First-principles data

crystal	case	method	result
Ni(CH3CH(CH2)CH3)(tmeda)Cl adsorbed on Al/Ni-terminated NiAl(110)	tmeda: tetramethylethylenediamine	rev-vdW-DF2	minimum adsorbate–surface Cl–Al distance 2.44 Å; d(Ni–C) in the adsorbate 1.93 Å; longest C-C bond length in the adsorbate 1.54 Å; largest Ni-N bond length inside the adsorbate 2.12 Å; largest C-N bond length inside the adsorbate 1.50 Å; d(Ni–Cl) in the adsorbate 2.19 Å
TiCl4 adsorbate on hydroxylated α-phase Al2O3(0001) with surface densities of 5.1 nm⁻² terminal OH and 5.1 nm⁻² bridging OH	adsorbed without dissociation, 0.73/nm²	r²SCAN+rVV10	shortest Cl-Al bond length between adsorbate and surface 2.37 Å; shortest Ti-O bond length between adsorbate and surface 1.91 Å; shortest donor-H-to-acceptor distance in O-H···Cl hydrogen bonds from the surface 2.23 Å; largest adsorption-induced change in Ti-Cl bond length 0.389 Å
CH3Cl adsorbed on the (110) facet of Al3Ti with Al as the terminating layer	-	rev-vdW-DF2	minimum adsorbate–surface Cl–Al distance 2.81 Å; largest C-H bond length inside the adsorbate 1.10 Å; d(C–Cl) in the adsorbate 1.81 Å